BiCuNiS3 [P212121] / DFT (r2SCAN) / electron m* (∥ c): 0.62 mₑ / me* along a: 0.67 mₑ / electron mass parallel to the b-axis: 0.80 mₑ
PdF2 [P21/c] / r2SCAN+rVV10 / electron effective mass at 4° from the c axis: 2.1 mₑ / electron mass in a direction 4° away from the perpendicular to the b–c plane: 2.4 mₑ / electron mass parallel to the b-axis: 2.8 mₑ
C10H18N8S2 [C2/c] / r2SCAN+rVV10 / electron mass parallel to the b-axis: 1.8 mₑ / electron effective mass at 12° from the c axis: 2.7 mₑ / electron mass in a direction 12° away from the perpendicular to the b–c plane: 6.2 mₑ
nickel ruthenium sulfide (NiRuS4) [No. 14] / DFT (r2SCAN) / electron mass parallel to the b-axis: 1.5 mₑ / electron m* at 6° relative to the a–b plane normal: 1.7 mₑ / electron effective mass along a direction 6° from [100]: 3.0 mₑ